Computed values

Q: What does B3LYP give for ordered Hf₀.₅Ti₀.₅SiO₄ in Pm?
A: The computed widest gap near the Fermi level is 3.774 eV and the computed gap between filled and empty levels is 3.774 eV.

Q: What does r²SCAN give for Ag1 Ga4 In3 S8 in P4/m?
A: The density is 4.540 g/cm³, the mean distance to the nearest neighbour is 2.437 Å, the lattice constant a is 7.787 Å, the lattice constant c is 5.957 Å, the mean distance from In to its 6 nearest neighbours is 2.989 Å and the mean distance from Ag to its 6 nearest neighbours is 2.837 Å.